DFT results

bare amorphous InGaZnO4, etch step COF2(g) → COF (on 1 Ga and 1 O) + F (on 2 Zn) (COF2 breaking its C-F bond), 1.16 nm² cell / HSE06-D3(BJ)//r2SCAN+rVV10 (remark: not checked against measurements; one patch of a glass that a learned potential made) / relative energy of the product (separated reactants = 0): -1.68 eV
OH-terminated α-cristobalite SiO$_{2}$(101) bearing 4.9 single Si–OH groups per square nanometer, Hf atom (in Cl3GeH2HfO3; bonded to O and 3 Cl, and to O of the surface) of the adsorbed product of the step Ge-O-H* + HfCl4 → Ge-O-HfCl3* + HCl (earlier: GeCl4 binds at O-H and loses Cl as HCl, then H2O replaces the grafted group's Cl with OH, releasing HCl (three times)), coverage = 0.61/nm2 / r2SCAN on r2SCAN+rVV10 geometries (remark: the product may have lower forms) / ground-state QTAIM charge of Hf: 2.47 e / Hf Bader charge (core-hole state, incl. hole charge): 2.53 e / extra electrons in the adsorbate's Bader volumes with the core hole relative to the ground state (overestimate of charge transfer): 0.17